crystal & space group & system & theory & result \\
\hline
InSb3Te6 & - & P dopant on a Te site (PTe) (site 5 of 6) in a sheet, P doping level: 8.33% & PBEsol & calculated E_gap (HOMO-LUMO) 0.000 eV \\
Sc2ZnSnO6 & R3, no. 146 & N dopant on an O site (NO) (site 2 of 2), N doping level: 8.33% & HSE03 & calculated E_gap (HOMO-LUMO) 2.093 eV; net μ_spin per cell 1 μ_B; largest single-site spin moment (m_max) 0.555 μ_B \\